- Li5Mg3MoO8F in R3: r²SCAN atomic volume 9.1 Å³/atom
- PbV₃O₆(PO₄) in Pna2₁, No. 33: HSE net magnetic moment μ 0.13 μ_B/atom
- KSrNiSb in Pnma, No. 62: r²SCAN atomic volume 29.2 Å³/atom
- CaZnOS in R3m, No. 160: r2SCANh formation energy -2.03 eV atom⁻¹
- K2PtBr5 in P-1: r²SCAN net magnetic moment μ 0.00 μ_B/atom
- BaPdF₄ in Cmc2₁, No. 36: HSE computed minimum vertical gap between the valence and conduction bands 3.86 eV
- Ba₂CuAlS₄ in I4̄, No. 82: DD-r2SCANH with spin-orbit coupling Eg^dir − Eg (DD-r2SCANH) 0.00 eV
- TaO₂I in Cmcm, No. 63: r2SCAN+rVV10 density 7.41 g/cm3, energy relative to the most stable decomposition products -22 meV/atom, cohesive energy Ec 6.25 eV atom⁻¹
- LiCaNiF₆ in C2/c, No. 15: r²SCAN formation energy -3.00 eV atom⁻¹
- Sc3Al in Pm-3m: GGA-PBE formation energy -0.25 eV atom⁻¹
- VO in Cmc2₁, No. 36: r2SCAN+U+rVV10 computed band-gap energy 2.01 eV
- PClF₂ in P2₁/c, No. 14: r2SCAN+D4 formation energy -1.93 eV atom⁻¹
- LiPO₂F₂ in P4₂mc, No. 105: r²SCAN atomic volume 13.4 Å³/atom
- Ba₂ScReO₆ in Fm3̄m, No. 225: GGA-PBE formation energy -2.67 eV atom⁻¹
- RbCrVF₆ in Imma, No. 74: r²SCAN highest magnetic moment on any atom 2.59 μB, volume magnetization μ0M 0.51 T, unsigned degree of spin polarisation at EF 100 %, E(lowest non-FM order) − E(FM) 10 meV per magnetic atom
- FeCoRhGe in F4̄3m, No. 216: r²SCAN net magnetic moment μ 1.42 μ_B/atom